Simulation summary

formula & space group & system & method & remark & vacuum work function [eV] \\
\hline
trigonal Co1 Ni2 (0001) surface & P-3m1, no. 164 & 12.0 Å film & r²SCAN & - & 4.72 \\
Ti7Mn2 & C2/m & (110) surface, 11.5 Å film & r²SCAN+rVV10 & - & 3.64 \\
Pt2Cu & - & (0001) film, about 13 Å thick & MS0 & - & 5.77 \\
Pd2 V1 & - & thin (100)-oriented layer, about 12 Å thick, with Ni for the outermost Pd & GGA-PBEsol & - & 4.52 \\
Ti3S & Cmcm & (010) surface, 9.2 Å film & HSE12 & - & 4.04 \\
La2RhSn4 & Amm2 & (110) surface, 8.1 Å film & DFT-LDA & - & 3.81 \\
trigonal Ni6 Sc2 Si1 (0001) surface & P-3m1, no. 164 & 5.3 Å film & r²SCAN & - & 4.65 \\
rhombohedral As2 Cr1 Sc1 (11-20) surface & R-3m, no. 166 & 7.5 Å film & mBEEF & - & 4.67 \\
cubic Co1 Pt1 Si1 (110) surface & F-43m, no. 216 & 3.9 Å film & GGA-PBEsol & - & 5.09 \\
tetragonal Ag1 Cu2 Mg1 (100) surface & I4/mmm, no. 139 & 5.8 Å film & r²SCAN+SOC & doubtful: the k-mesh, or the interpolation on it, may be too coarse & 4.09 \\
tetragonal Co8 Ti1 (100) surface & I4/mmm, no. 139 & 11.2 Å film & r²SCAN & doubtful & 4.48 \\
Ba2Mg2ScBi4 & C2/m & (001) surface, 7.2 Å film & HSE & - & 3.00 \\